We ran PBEsol ΔSCF on r²SCAN geometries on Bi on Si's site next to Te on Si's site in diamond cubic Si (space group Fd-3m) (charge +1, atom: Te with 6 Si at 2.55 to 3.18 Å and 1 Bi at 3.23 Å, part of the defect) (remark: such values missed their lab check, which had only other elements; one k-point can split like atoms by about 0.3 eV) and found that its Te 3d core-level binding energy shift relative to substitutional Te on the Si site in charge state +2 is -1.14 eV.
We ran PBEsol ΔSCF on r²SCAN geometries on a vacancy of Cd next to a vacancy of Te in zinc-blende CdTe (space group F-43m) (charge 0, atom: Te with 3 Cd at 2.77 to 2.79 Å, 2.5 Å from the defect) (remark: such values missed their lab check, which had only other elements) and found that its Te 3d core-level shift relative to the perfect crystal is -0.46 eV.
When Si_Ga-Te_P in zinc-blende GaP (space group No. 216) (charge 0, atom: Te with 3 Ga at 2.61 Å, part of the defect) is calculated with PBEsol ΔSCF on r²SCAN geometries (remark: such values missed their lab check, which had only other elements; one k-point can split like atoms by about 0.3 eV), the Te 3d core-level binding energy shift relative to substitutional Te on the P site in charge state +1 is -0.72 eV.
When Te on As's site next to a vacancy of Ga in zinc-blende GaAs (space group F-43m) (charge -2, atom: Te with 3 Ga at 2.63 Å, part of the defect) is calculated with PBEsol ΔSCF on r²SCAN geometries (remark: such values missed their lab check, which had only other elements; one k-point can split like atoms by about 0.3 eV), the Te 3d core-level binding energy shift relative to substitutional Te on the As site in charge state +1 is -1.07 eV.
We ran r²SCAN ΔSCF on C_As-Te_As in CuAu-I ordered InGaAs2 (space group No. 115) (In and Ga in alternate (001) planes (the real alloy is mostly random), charge 0, atom: Te with 2 Ga at 2.74 to 2.85 Å and 2 In at 2.84 Å, part of the defect) (remark: such values missed their lab check, which had only other elements; one k-point can split like atoms by about 0.3 eV) and found that its Te 3d core-level binding energy shift relative to substitutional Te on the As site in charge state +1 is -0.33 eV, its initial-state term of ΔE_B(Te 3d) (reference: Te on the As site, defect charge +1) is -0.32 eV and its Te 3d XPS shift due to final-state effects (referenced to tellurium substituting for arsenic in the +1 charge state) is -0.01 eV.